Calculations on BiSbTe2S [R3m] with optB86b-vdW yield a total magnetic moment per atom of 0.00 Bohr magnetons per atom.
Calculations on hexagonal close-packed Lu with r2SCAN+rVV10 yield a total magnetic moment per atom of 0.57 Bohr magnetons per atom.
Calculations on Mg4Al intermetallic [Immm] with r2SCAN+rVV10 yield a total magnetic moment per atom of 0.00 Bohr magnetons per atom.
Calculations on the strontium aluminum antimonide Sr3AlSb3 [Cmce] with r2SCAN yield a total magnetic moment per atom of 0.00 Bohr magnetons per atom.
Calculations on B8 BaO with r2SCAN yield a total magnetic moment per atom of 0.00 Bohr magnetons per atom.
Calculations on the potassium titanium oxide K2Ti2O5 [C2/m] with HSE06 yield a total magnetic moment per atom of 0.00 Bohr magnetons per atom.
With r2SCAN, we obtain for ordered MgSn0.5Ge0.5N2 [Pmn21] a total magnetic moment per atom of 0.00 Bohr magnetons per atom.
Calculations on In5Bi2 intermetallic [C2/m] with r2SCAN+rVV10 yield a total magnetic moment per atom of 0.00 Bohr magnetons per atom.
With r2SCAN+rVV10, we obtain for Tl3SbO4 [P63] a total magnetic moment per atom of 0.00 Bohr magnetons per atom.
Calculations on AgCNO [Cmcm] with r2SCAN+rVV10 yield a total magnetic moment per atom of 0.00 Bohr magnetons per atom.
Calculations on tetragonal spinel LiMn2O4 with r2SCAN yield a total magnetic moment per atom of 0.00 Bohr magnetons per atom.
Calculations on the terbium scandium sulfide TbScS3 [Pnma] with r2SCAN (remark: 4f moments left out) yield a total magnetic moment per atom of 0.00 Bohr magnetons per atom.